Calculated properties

[PBE] nickel (Fm-3m, #225): magnetic moment = 0.65 μB/atom; vs experiment: saturation moment per atom = 0.6 μB (fcc)
[r2SCAN] CaGeV2O8 (C2/c, #15): magnetic moment = 0.00 μB/atom
[rSCAN] manganese zinc oxide MnZnO2 (P3m1, #156): magnetic moment = 1.25 μB/atom
[PBE] MnFe2CoNi8 intermetallic (P4/mmm, #123), uniaxially strained by -4.5% along [001]: magnetic moment = 1.31 μB/atom